Task: estimate the HSEsol result for zinc-blende BeSe (F-43m).
Answer: computed smallest direct gap 5.458 eV
Experiment gives it a smallest direct gap of 5.5 eV (zincblende, direct gap at zone centre).

Task: estimate the PET-OMAD-S (machine-learned potential) result for layered LiRhO2 (R-3m) (remark: without LO-TO splitting).
Answer: top optical phonon 505 cm⁻¹